First-principles data

r2SCAN gives tetragonal Zn2SiO4 (I-42d) a bulk modulus B0 of 150 GPa.
r2SCAN gives cubic Cd20Ni2Nd (Fd-3m) an E_f of -0.11 eV atom⁻¹.
r2SCAN+rVV10 gives triclinic Bi4Hg3Sb2 (P-1) a bulk modulus B0 of 26 GPa.
r2SCAN+rVV10 gives rhombohedral Zn2TeSe (R3m) (remark: the crystal is unstable) an energy released on O2 uptake of 4.77 eV per molecule.
r2SCAN gives cubic SnCu4Ca (F-43m) a bulk modulus B0 of 100 GPa.
r2SCAN predicts that Ti3Co2Ga3 (P-62m) has a largest local moment of 0.90 Bohr magnetons, a net magnetization of 0.00 T, an absolute spin polarisation at the Fermi level of 0.00 % and an energy change from FM to the most stable non-FM ordering of -31 meV per magnetic atom.
r2SCAN gives monoclinic ZnCo2O5 (C2/m) (non-spin-polarized) a cell volume per atom of 10.0 Å^3/atom.
r2SCAN predicts that a (001)-oriented surface of tetragonal GaCr3N (P-4m2) has a surface energy σ of 1.56 J/m2.
HSE06 predicts that γ-CuCl has a calculated Eg^dir of 2.44 eV. In the lab, it shows a band gap of 3.5 eV (direct).
r2SCAN+rVV10 predicts that the (001) surface of Zn(OH)2 (P212121) has a surface energy σ of 0.80 J/m2.
PBEsol predicts that orthorhombic V3AsN (Cmcm) has a mass density of 6.94 g/cm³, an E_hull (compound itself excluded from the hull) of 25 meV/atom and a N(EF) of 0.92 per eV per atom.
r2SCAN predicts that MgCaSiO4 olivine has a magnetic moment per atom of 0.00 μB per atom.
r2SCAN with spin-orbit coupling in second variation predicts that Ni4Pd (I4/mmm) has an orbital contribution μL to the moment of the most magnetic atom in r²SCAN of 0.058 Bohr magnetons.
diffusion Monte Carlo on cohesion (with LDA's fixed nodes) gives orthorhombic Ca3C3Br2 (Cmcm) a DMC cohesive energy of 4.96 eV atom⁻¹.
r2SCAN gives melilite-type MgCa2Si2O7 a mass density of 2.97 g/cm³, an E_hull (compound itself excluded from the hull) of 21 meV/atom and a cohesive energy of 6.15 eV atom⁻¹. In the lab, MgCa2Si2O7 (P-421m) shows a density of 2.944 g/cm³ (åkermanite, 298 K).
vdW-DF-cx gives monoclinic SbSe2 (C2/m) a mass density of 5.91 g/cm³ and an E_hull (compound itself excluded from the hull) of -1 meV/atom.